Formula	Symmetry	System	Theory	Result
Nb₈C₃N₅	#38	-	PBEsol	density of states within about 0.4 eV of the Fermi energy 0.434 states/eV per atom
(110)-oriented MnFe₂Co₃ surface	#123	8.0 Å slab	HSE06	calculated E_gap 0.0 eV